compound & system & theory & remark & binding energy E$_{b}$ of the nitrogen 1s level with respect to the vacuum level of the surface without adsorbates (calibrated to one measured line) [eV] & E$_{B}$(N 1s) − E$_{B}$(substrate N 1s) [eV] & initial-state contribution to the N 1s core-level shift relative to the substrate peak [eV] & final-state (screening) contribution to the N 1s binding energy shift from the substrate line [eV] \\
\hline
bare (0001)-oriented β-Si$_{3}$N$_{4}$ surface & surface N atom (bonded to 2 Si, and to C of the adsorbate; 0.3 Å below the adsorbate-free surface's top heavy atom) beside reacted Pt(MeCp)Me3 (split into C9H15Pt (on N and Si) and H (on N)), surface concentration Γ = 0.67 nm⁻² & r2SCAN ΔSCF on r2SCAN+rVV10 geometries & its lab check passed, but had no case like this; the surface is metastable, as it has a lower form; other products may be lower & 403.25 & 0.61 & 0.49 & 0.12 \\